| Compound | Symmetry | System | Theory | Result |
|---|---|---|---|---|
| BaSiO3 | R-3m, rhombohedral | phosphorus interstitial defect (P_i) | r²SCAN, against HSE06's band edges | donor transition level below the conduction band minimum 1.85 eV; acceptor ionisation energy (EA − EV) 3.46 eV; depth of the deepest CTL from the closest band edge 2.49 eV |
| WO3 | Pbcm, orthorhombic | substitutional tantalum impurity at the tungsten site (Ta_W) | r²SCAN, against HSE06's band edges | donor transition level below the conduction band minimum 1.90 eV; acceptor ionisation energy (EA − EV) 1.00 eV; depth of the deepest CTL from the closest band edge 1.00 eV; defect emission peak energy 1.46 eV; classical carrier capture barrier ΔEb 0.65 eV |